Simulation summary

scalar-relativistic MP2 predicts that an isolated Li⁰–Ca⁰ atom pair (lowest-energy state found, with respect to the isolated atoms) (remark: not checked against measurements) has an interatomic potential energy U(r) at r = 1.3 Å of 9.756 eV, an interatomic potential energy U(r) at r = 1.4 Å of 7.468 eV, an interatomic potential energy U(r) at r = 1.5 Å of 5.918 eV, an interatomic potential energy U(r) at r = 1.6 Å of 4.823 eV, an interatomic potential energy U(r) at r = 1.8 Å of 3.363 eV and an interatomic potential energy U(r) at r = 2 Å of 2.386 eV. scalar-relativistic r²SCAN predicts that an isolated Ti⁰–Se⁰ atom pair (lowest-energy state found, with respect to the isolated atoms) (remark: not checked against measurements; r2SCAN's free Ti atom has a configuration that isn't the lowest in CCSD(T)) has an interatomic potential energy U(r) at r = 0.9 Å of 177.3 eV, an interatomic potential energy U(r) at r = 1 Å of 113.1 eV, an interatomic potential energy U(r) at r = 1.1 Å of 71.84 eV, an interatomic potential energy U(r) at r = 1.2 Å of 45.78 eV, an interatomic potential energy U(r) at r = 1.3 Å of 29.30 eV and an interatomic potential energy U(r) at r = 1.4 Å of 18.06 eV. scalar-relativistic LDA gives an isolated Ni⁰–Pd⁰ atom pair (lowest-energy state found, with respect to the isolated atoms) (remark: not checked against measurements) an interatomic potential energy U(r) at r = 0.3 Å of 8155.7 eV, an interatomic potential energy U(r) at r = 0.35 Å of 5475.7 eV, an interatomic potential energy U(r) at r = 0.4 Å of 3793.8 eV, an interatomic potential energy U(r) at r = 0.45 Å of 2718.6 eV, an interatomic potential energy U(r) at r = 0.5 Å of 1991.7 eV and an interatomic potential energy U(r) at r = 0.6 Å of 1038.7 eV. scalar-relativistic r²SCAN gives an isolated Mg⁰–W⁰ atom pair (lowest-energy state found, with respect to the isolated atoms) (remark: not checked against measurements) an interatomic potential energy U(r) at r = 0.6 Å of 701.7 eV, an interatomic potential energy U(r) at r = 0.7 Å of 408.1 eV and an interatomic potential energy U(r) at r = 0.8 Å of 254.1 eV. scalar-relativistic Hartree-Fock gives an isolated B⁰–Ge⁰ atom pair (lowest-energy state found, with respect to the isolated atoms) (remark: not checked against measurements) an interatomic potential energy U(r) at r = 0.35 Å of 929.8 eV, an interatomic potential energy U(r) at r = 0.4 Å of 676.1 eV, an interatomic potential energy U(r) at r = 0.45 Å of 491.4 eV, an interatomic potential energy U(r) at r = 0.5 Å of 357.9 eV, an interatomic potential energy U(r) at r = 0.6 Å of 197.6 eV and an interatomic potential energy U(r) at r = 0.7 Å of 116.6 eV. scalar-relativistic ωB97M-V gives an isolated Br⁰–Ru⁰ atom pair (lowest-energy state found, with respect to the isolated atoms) (remark: not checked against measurements) an interatomic potential energy U(r) at r = 2.2 Å of -3.173 eV. scalar-relativistic ωB97M-V predicts that an isolated Br⁰–Pb⁰ atom pair (lowest-energy state found, with respect to the isolated atoms) (remark: not checked against measurements) has an interatomic potential energy U(r) at r = 0.8 Å of 656.2 eV, an interatomic potential energy U(r) at r = 0.9 Å of 405.2 eV and an interatomic potential energy U(r) at r = 1 Å of 254.5 eV. scalar-relativistic PBE0 gives an isolated N⁰–Ga⁰ atom pair (lowest-energy state found, with respect to the isolated atoms) (remark: not checked against measurements) an interatomic potential energy U(r) at r = 0.9 Å of 49.30 eV, an interatomic potential energy U(r) at r = 1 Å of 29.40 eV, an interatomic potential energy U(r) at r = 1.1 Å of 16.82 eV, an interatomic potential energy U(r) at r = 1.2 Å of 8.968 eV, an interatomic potential energy U(r) at r = 1.3 Å of 4.211 eV and an interatomic potential energy U(r) at r = 1.4 Å of 1.464 eV. scalar-relativistic ωB97M-V predicts that an isolated Ca⁰–Sn⁰ atom pair (lowest-energy state found, with respect to the isolated atoms) (remark: not checked against measurements) has an interatomic potential energy U(r) at r = 2 Å of 4.309 eV, an interatomic potential energy U(r) at r = 2.2 Å of 1.994 eV, an interatomic potential energy U(r) at r = 2.4 Å of 0.329 eV and an interatomic potential energy U(r) at r = 2.6 Å of -0.541 eV. scalar-relativistic LDA predicts that an isolated Zr⁰–Re⁰ atom pair (lowest-energy state found, with respect to the isolated atoms) (remark: not checked against measurements) has an interatomic potential energy U(r) at r = 0.8 Å of 606.3 eV, an interatomic potential energy U(r) at r = 0.9 Å of 360.1 eV and an interatomic potential energy U(r) at r = 1 Å of 214.4 eV. scalar-relativistic Hartree-Fock predicts that an isolated Cl⁰–Pd⁰ atom pair (lowest-energy state found, with respect to the isolated atoms) (remark: not checked against measurements) has an interatomic potential energy U(r) at r = 2 Å of -1.506 eV. scalar-relativistic ωB97M-V gives an isolated Zr⁰–Lu⁰ atom pair (lowest-energy state found, with respect to the isolated atoms) (remark: not checked against measurements) an interatomic potential energy U(r) at r = 1.4 Å of 35.63 eV, an interatomic potential energy U(r) at r = 1.5 Å of 22.72 eV, an interatomic potential energy U(r) at r = 1.6 Å of 14.22 eV, an interatomic potential energy U(r) at r = 1.8 Å of 4.965 eV, an interatomic potential energy U(r) at r = 2 Å of 1.335 eV and an interatomic potential energy U(r) at r = 2.2 Å of -0.345 eV. scalar-relativistic ωB97M-V gives an isolated C⁰–Ru⁰ atom pair (lowest-energy state found, with respect to the isolated atoms) (remark: not checked against measurements) an interatomic potential energy U(r) at r = 0.15 Å of 8711.9 eV, an interatomic potential energy U(r) at r = 0.2 Å of 5136.5 eV, an interatomic potential energy U(r) at r = 0.25 Å of 3266.8 eV, an interatomic potential energy U(r) at r = 0.3 Å of 2144.8 eV, an interatomic potential energy U(r) at r = 0.35 Å of 1454.9 eV and an interatomic potential energy U(r) at r = 0.4 Å of 1020.0 eV. scalar-relativistic ωB97M-V predicts that an isolated He⁰–Lu⁰ atom pair (lowest-energy state found, with respect to the isolated atoms) (remark: not checked against measurements) has an interatomic potential energy U(r) at r = 2.4 Å of 0.271 eV, an interatomic potential energy U(r) at r = 2.6 Å of 0.188 eV, an interatomic potential energy U(r) at r = 2.8 Å of 0.126 eV, an interatomic potential energy U(r) at r = 3 Å of 0.081 eV and an interatomic potential energy U(r) at r = 3.25 Å of 0.043 eV. scalar-relativistic ωB97M-V predicts that an isolated Rb⁰–Sb⁰ atom pair (lowest-energy state found, with respect to the isolated atoms) (remark: not checked against measurements) has an interatomic potential energy U(r) at r = 1.3 Å of 75.55 eV, an interatomic potential energy U(r) at r = 1.4 Å of 52.49 eV, an interatomic potential energy U(r) at r = 1.5 Å of 36.46 eV, an interatomic potential energy U(r) at r = 1.6 Å of 25.32 eV, an interatomic potential energy U(r) at r = 1.8 Å of 12.25 eV and an interatomic potential energy U(r) at r = 2 Å of 5.931 eV. scalar-relativistic r²SCAN gives an isolated Li⁰–Hf⁰ atom pair (lowest-energy state found, with respect to the isolated atoms) (remark: not checked against measurements; lacks spin-orbit coupling, which matters here) an interatomic potential energy U(r) at r = 1.3 Å of 9.009 eV, an interatomic potential energy U(r) at r = 1.4 Å of 6.168 eV, an interatomic potential energy U(r) at r = 1.5 Å of 4.325 eV, an interatomic potential energy U(r) at r = 1.6 Å of 3.090 eV, an interatomic potential energy U(r) at r = 1.8 Å of 1.483 eV and an interatomic potential energy U(r) at r = 2 Å of 0.479 eV.